First-principles data

| Compound | Symmetry | Method | Density of states within about 0.2 eV of the Fermi energy [states/eV per atom] | Isotropic shear modulus μ (Hill approximation) [GPa] | Young's modulus (Voigt–Reuss–Hill average) [GPa] | VRH Poisson's ratio | Longitudinal acoustic velocity (polycrystalline average) [km/s] | Transverse acoustic velocity v$_T$ in polycrystalline form [km/s] |
|---|---|---|---|---|---|---|---|---|
| AgCuNiSn | Ama2 | PBEsol | 0.399 | 31.82 | 88.39 | 0.389 | 4.222 | 1.800 |